Formula & Symmetry & Case & Functional & Remark & Result \\
\hline
open-framework silicon (Si24) & - & under uniaxial strain of +1.6% in the [010] direction & r²SCAN & - & strain energy 3.246 meV atom⁻¹; tension-positive uniaxial stress 2.990 GPa \\
Mg3Hf2TiIr3Al3 & Imm2 & -0.75% biaxial strain in the (001) plane & r²SCAN & without LO-TO splitting & maximum zone-center phonon frequency (no LO-TO splitting) 392 cm^-1 \\